| crystal | space group | system | theory | result |
|---|---|---|---|---|
| Mg3Cd4SeTe6 | Cm | +2% biaxial strain in the (001) plane | PBEsol | energy difference ΔE with respect to the unstrained lattice 3.695 meV per atom; average in-plane stress (σ$_{xx}$ + σ$_{yy}$)/2 (tensile > 0) 0.947 GPa |
| ScInN2 | R-3m | +0.75% biaxial strain in the (0001) plane | PET-OMat-S+D3(BJ) (machine-learned potential) | energy difference ΔE with respect to the unstrained lattice 1.634 meV per atom; average in-plane stress (σ$_{xx}$ + σ$_{yy}$)/2 (tensile > 0) 2.924 GPa |
| AlGa$_{3}$As$_{3}$Sb | Cm | +0.8% uniaxial strain parallel to [001] | GFN1-xTB (tight binding) | energy difference ΔE with respect to the unstrained lattice 0.345 meV per atom; uniaxial stress σ (positive in tension) 0.587 GPa |
| IrTe$_{2}$ | C2/m | (001) biaxial strain, ε$_{∥}$ = +2%, ε$_{⊥}$ = 0 | PET-MAD-S 1.6 (machine-learned potential) | energy difference ΔE with respect to the unstrained lattice 13.30 meV per atom; average in-plane stress (σ$_{xx}$ + σ$_{yy}$)/2 (tensile > 0) 4.180 GPa |
| AlLiPI | P6$_{3}$mc | (0001) in-plane biaxial strain of +2% | PBE+D3 | energy difference ΔE with respect to the unstrained lattice 3.764 meV per atom; average in-plane stress (σ$_{xx}$ + σ$_{yy}$)/2 (tensile > 0) 1.146 GPa |
| κ-Al$_{2}$O$_{3}$ | - | (001) biaxial strain, ε$_{∥}$ = +2%, ε$_{⊥}$ = 0 | PET-OMat-S+D3(BJ) (machine-learned potential) | energy difference ΔE with respect to the unstrained lattice 11.63 meV per atom; average in-plane stress (σ$_{xx}$ + σ$_{yy}$)/2 (tensile > 0) 9.804 GPa |
| Si2GeSn | P3m1 | +2.25% uniaxial strain along [11-20], other dimensions held | PET-OMAD-S (machine-learned potential) | energy difference ΔE with respect to the unstrained lattice 4.102 meV per atom; uniaxial stress σ (positive in tension) 2.415 GPa |
| MnCd$_{3}$O$_{4}$ | Pm$\bar{3}$m | -1.5% uniaxial strain parallel to [001] | PET-OMat-S (machine-learned potential) | energy difference ΔE with respect to the unstrained lattice 1.140 meV per atom; uniaxial stress σ (positive in tension) -1.850 GPa |
| karrooite (Ti$_{2}$MgO$_{5}$) | - | +4.5% shear deformation between [010] and [001] | CHGNet 0.3.0 (machine-learned potential) | energy difference ΔE with respect to the unstrained lattice 4.010 meV per atom; τ 2.409 GPa |
| ordered WS$_{0.75}$Se$_{1.25}$ | P3m1 | (0001) in-plane biaxial strain of +2% | GFN1-xTB (tight binding) | energy difference ΔE with respect to the unstrained lattice 9.422 meV per atom; average in-plane stress (σ$_{xx}$ + σ$_{yy}$)/2 (tensile > 0) 4.030 GPa |
| MgCu | Pm$\bar{3}$m | +1.5% shear deformation between [001] and [110] | EAM (force field) | energy difference ΔE with respect to the unstrained lattice 0.524 meV per atom; τ 0.652 GPa |
| Sn$_{4}$PbSe$_{5}$ | I4/mmm | (001) biaxial strain, ε$_{∥}$ = +1.6%, ε$_{⊥}$ = 0 | PBEsol | energy difference ΔE with respect to the unstrained lattice 6.123 meV per atom; average in-plane stress (σ$_{xx}$ + σ$_{yy}$)/2 (tensile > 0) 2.235 GPa |
| LiBGeO$_{4}$ | I$\bar{4}$ | +3% shear deformation between [110] and [001] | PBE | energy difference ΔE with respect to the unstrained lattice 2.154 meV per atom; τ 2.220 GPa |
| GaIn$_{6}$PAs$_{6}$ | Imm2 | +1.2% shear deformation between [010] and [001] | PBE | energy difference ΔE with respect to the unstrained lattice 0.448 meV per atom; τ 0.423 GPa |
| L12 Au$_{3}$Pt | Pm$\bar{3}$m | +0.5% uniaxial strain parallel to [111] | EAM (force field) | energy difference ΔE with respect to the unstrained lattice 0.199 meV per atom; uniaxial stress σ (positive in tension) 0.742 GPa |
| 2H-SnS$_{2}$ | - | +4.5% shear deformation between [11$\bar{2}$0] and [1$\bar{1}$00] | r2SCAN+D3(BJ) | energy difference ΔE with respect to the unstrained lattice 7.281 meV per atom; τ 2.265 GPa |